crystal; symmetry; method; formation enthalpy [eV/atom]
CoCuFePd; Pmmm, no. 47; PET-OMat-S (machine-learned potential); 0.0